Calculated properties

[DFT (r2SCAN)] Mo dopant at the fcc-Cu Σ27[11̄0](115) STGB, substituting on the most compressed Cu site, one solute atom per 1.00 nm² (remark: this method missed its lab check): segregation energy from substitutional solution in bulk copper (negative when the solute is bound) = 0.26 eV